Calculated properties

r2SCAN run on FLa3N4Si (space group Pnma) finished: ν of the strongest IR band = 827 1/cm, band strength A of the most intense IR absorption = 1680 km/mol, total IR intensity = 11721 km/mol, maximum polar-mode LO frequency ωLO = 899 1/cm
r2SCAN run on lanthanum tungsten nitride (space group R3c) finished: ε∞ = 11.5, ionic dielectric constant = 62.1, refractive index (RI) = 3.39, optical birefringence = 0.414, R (below Eg) = 0.296, electronic polarizability = 12.0 Å³ per formula unit